First-principles data

Sn3SiGe2O12 (space group P2) | MACE-MPA-0 (machine-learned potential) | energy of formation: -1.82 eV/atom
Ba3NbTi2O9 (space group P4/mmm) | SevenNet-0 (machine-learned potential) | energy of formation: -3.03 eV/atom
Tl4O3, sheet, +2% biaxial strain in its plane | PBEsol | ionization energy: 4.73 eV
HfSnP2I2 (space group Pm) | PBE+D3(BJ) | volume: 27.6 Å³/atom
In2GaPAs2 (space group P3m1), +3% uniaxial strain along [0001] | PBEsol (remark: without LO-TO splitting) | top optical phonon: 302 cm-1
B2 IrAl | PBE (remark: doubtful) | density of states within about 0.2 eV of the Fermi level: 0.254 states/eV per atom
Pd2NiB3 (space group Cmcm), +3% [010] uniaxial strain | CHGNet 0.3.0 (machine-learned potential) | energy relative to the unstrained cell: 2.058 meV/atom | uniaxial stress, positive in tension: 2.337 GPa
hcp copper | PBEsol (remark: doubtful: it includes the strain energy of another functional's geometry) | energy relative to the fcc structure: 9.19 meV/atom